Simulation summary

Formula & Case & Functional & Remark & 0/-1 CTL referenced to the VBM of amorphous Si3N4 [eV] & (0/-1) charge transition level below the CBM of amorphous Si3N4 [eV] & 0/-1 CTL referenced to the VBM of amorphous SiO2 [eV] & (0/-1) charge transition level below the CBM of amorphous SiO2 [eV] & -1/-2 CTL referenced to the VBM of amorphous Si3N4 [eV] & (-1/-2) charge transition level below the CBM of amorphous Si3N4 [eV] \\
\hline
near-interface Ge_Si in the SiO2/Si3N4 system & at a depth of 0.9 Å in amorphous SiO2 from interface 2, with 1 N and 3 O nearest neighbors & HSE & one site in one model; a metastable level; this method missed its lab check & 3.34 & 1.11 & 5.67 & 1.80 & 3.09 & 1.36 \\